Compound  Symmetry  Functional  B–O nearest-neighbor distance [angstrom]  As–O nearest-neighbor distance [angstrom]
triclinic BAsO3  P-1  r2SCAN+rVV10  1.37  1.79